DFT results

bismuth oxyselenide (Bi2O2Se) (I4/mmm), (101) face, 11.1 Å thick by HSE06@PBE => calculated smallest valence-to-conduction band gap at the same k-point 2.250 eV